r²SCAN on HSE06 geometries gives the Hf(Al)-Hf(Al) complex in θ-Al₂O₃ [C2/m, monoclinic] (charge +1, spin 1/2, on the Al site with 6 O at a mean 1.93 Å and the Al site with 6 O at a mean 1.93 Å, about Cs symmetry, nucleus: Al with 6 O at 1.83 to 2.05 Å, 3.15 Å from the atom with the most spin) (remark: the isotropic part lacks core polarization) a ²⁷Al Fermi contact coupling A_iso of 8.79 MHz and an axial part b of the aluminum-27 hyperfine interaction (A∥ = A_iso + 2b) of 0.50 MHz.
PBEsol on HSE06 geometries gives Y on Al's site next to interstitial H in wurtzite AlN [P63mc] (charge 0, spin 1/2, about Cs symmetry, nucleus: Al with 4 N at 1.88 to 1.89 Å, 3.9 Å from the atom with the most spin, mean of 2 alike) (remark: this charge is never the stable one; the isotropic part lacks core polarization) a ²⁷Al Fermi contact coupling A_iso of 32.3 MHz and an axial part b of the aluminum-27 hyperfine interaction (A∥ = A_iso + 2b) of 3.40 MHz.